First-principles data

- Sc4Fe2In5 (P2/m): r²SCAN total magnetic moment per atom 0.24 μB/atom
- Ca2AgCuF8 (P-1): r²SCAN total magnetic moment per atom 0.00 μB/atom
- SrCa7Mn6Ti2O22 (P1): r2SCAN+U total magnetic moment per atom 0.37 μB/atom
- Ti6IrZn (Pm-3): r²SCAN total magnetic moment per atom 0.46 μB/atom
- Tl2ReBr6 (Fm-3m): r2SCAN+rVV10 total magnetic moment per atom 0.00 μB/atom
- Sr4Cr3O9 (P1): r2SCAN+U total magnetic moment per atom 0.00 μB/atom
- Ti3Co2Ga3 (P-62m): r²SCAN total magnetic moment per atom 0.00 μB/atom
- GdNpO4 (P4/mmm): r²SCAN total magnetic moment per atom 1.50 μB/atom